First-principles data

compound  case  method  remark  energy cost of splitting off one atom as an isolated adatom [eV]
Fe4 cluster on Ti(0001)  lowest-lying isomer found, unreacted with the support  r²SCAN+rVV10  this method missed its lab check; rests on an intact structure that is metastable against reacting with the surface; the slab's magnetism may be an artefact; its magnetic state differs between methods  0.39
a 6-atom Al cluster on bare TaC(100)  lowest form found, unreacted with the surface  r²SCAN+rVV10  this method missed its lab check; a larger cell may hold a lower, longer shape  0.47
Mn_4/GaAs(110) (clean surface)  lowest-lying isomer found, unreacted with the support  r²SCAN+rVV10  this method missed its lab check; may include a change of the surface itself; an atom lies within the surface; includes a change of depth between the clusters; rests on an intact structure that is metastable against reacting with the surface; its magnetic state differs between methods  0.28
Co_6/AlN(10-10) (clean surface)  lowest-lying isomer found, unreacted with the support  r²SCAN+rVV10  this method missed its lab check; a larger cell may hold a lower, longer shape; the program warned about an electronic state; the flat form isn't level  1.05